DFT results

Calculations on the reaction HCOOH* → HCO* + OH* on Ru(10-15) precovered with 1.2 dmpd per nm² (1.69 nm² cell, dmpd: 2,4-dimethylpentadienyl) with optB88-vdW//rev-vdW-DF2 (remark: the same calculation in rev-vdW-DF2 missed its lab check on clean surfaces' barriers; the clean surface's cell may differ in width) yield an energy of the transition state less that on the clean surface, both relative to the gas of -0.03 eV.